Within PBEsol, a (001) film of La3Pt2Cu4 (about 8 Å thick ({10-11} on the underlying hexagonal axes), with Ag for the outermost Cu) is found to have a DOS near EF (about ±0.2 eV) of 0.614 states/eV per atom. Within HSE06, ZnCrAlS₄ in Imma, #74 is found to have a computed maximum bandgap in the neighbourhood of the Fermi energy of 2.246 eV, a computed electronic gap between occupied and empty levels of 2.246 eV and a maximum atom-resolved spin moment of 2.955 μ_B. The (001) surface of LaZr8 in I4/mmm (9.0 Å film) was studied in TASK (remark: doubtful), where its DOS near EF (about ±0.2 eV) equals 1.329 states/eV per atom. Within r2SCAN, Zr₅FePt₂ in Pbam, #55 is found to have a unit-cell parameter a of 7.276 Å, a lattice constant b of 10.23 Å, a lattice parameter c of 4.252 Å, a D_calc of 9.466 g/cm3, an average nearest-neighbour interatomic distance of 2.547 Å and a min. internuclear distance of 2.295 Å. The (010) face of SrSbS₂I in P2₁/m, #11 (13.1-Å-thick slab) was studied in HSE06, where its ionization energy equals 5.47 eV. The (010) surface of HgZnSe2 in Cm (10.3 Å film) was studied in SG4, where its electron affinity equals 4.43 eV. Within PBEsol, Cr_Ca× in Ca₂CrTaO₆ in C2/m, #12 (relative to the pure elements, supercell of 40 atoms) (remark: not the ground state) is found to have an E_f of 5.12 eV. The (110) face of Y₄ZnAl₃ in P4/mmm, #123 (7.5-Å-thick slab) was studied in PBEsol, where its WF equals 3.69 eV.